Simulation summary

| formula | space group | functional | remark | E$_f$ [eV/atom] |
|---|---|---|---|---|
| Al$_2$ScPd$_3$ | P4/mmm | r²SCAN | - | -0.91 |
| In4AlN3Sb2 | Cm | r²SCAN | - | -0.09 |
| AgAlTe$_2$ | Pmn2$_1$ | r2SCAN+rVV10 | doubtful: it includes the strain energy of another functional's geometry | -0.32 |
| Sn$_3$TeSe$_5$ | P3m1 | BEEF-vdW | - | -0.28 |
| Cu$_3$S | Cmcm | r²SCAN | doubtful: it relaxed to a cell whose proportions differ from the given one's by over 8% | 0.06 |
| NbVSi | P4/nmm | SCAN | - | -0.65 |
| InGa$_3$As$_3$Sb | P3m1 | r²SCAN | - | -0.34 |
| BaAlGaO4 | Cc | PBEsol+D3 | - | -2.75 |
| Hf$_4$CN$_3$ | P-3m1 | HSE06 | doubtful: it includes the strain energy of another functional's geometry | -1.53 |
| Cd$_4$HgS$_4$Se | R3m | HSE06 | - | -0.67 |
| Ga$_2$Se$_2$S | Cm | PBEsol | - | -0.59 |
| Sc$_3$SeP$_2$ | Immm | HSE06 | - | -1.81 |
| NaAsTe2 | R-3m | mBEEF | - | -0.39 |
| MgWSe$_4$ | P2/c | HSE06 | - | -0.45 |
| RuRhPt$_4$Al$_6$ | I4/mmm | PBEsol | - | -0.95 |
| Ti$_2$VPd | P4$_2$/mmc | HSE06 | - | -0.30 |
| SrCaZn2Si2 | P-3m1 | r²SCAN | - | -0.52 |
| CaAl2Te4 | I422 | WC | doubtful: it includes the strain energy of another functional's geometry | -0.74 |
| Hg$_2$SnPbP$_4$ | I-4 | HSE06 | - | 0.07 |
| Ca$_5$Ga | P4/mmm | HSE06 | doubtful: it includes the strain energy of another functional's geometry | -0.15 |
| LiZrRhSi | F-43m | r²SCAN | - | -0.86 |
| Ti$_4$InGeC$_2$ | P-6m2 | PET-MAD-S 1.6 (machine-learned potential) | - | -0.87 |
| CsRb$_3$Na$_4$Se$_2$Te$_2$ | I4mm | LDA | doubtful: it includes the strain energy of another functional's geometry | -1.06 |
| CsRbK$_2$OI$_2$ | I4mm | PBEsol | - | -1.45 |